DFT results

formula	functional	Pt-Br distance (new bond in the first product) [Å]	Pt-Br Mayer bond order (new bond in the first product)	Hirshfeld charge on the Pt in the first product [e]	H-C distance (new bond in the second product) [Å]	H-C Mayer bond order (new bond in the second product)
gas-phase protolysis Pt(CH3)3Cp + HBr → Pt(CH3)2CpBr + CH4	ωB97X-D3(BJ)	2.43	0.77	0.48	1.10	1.00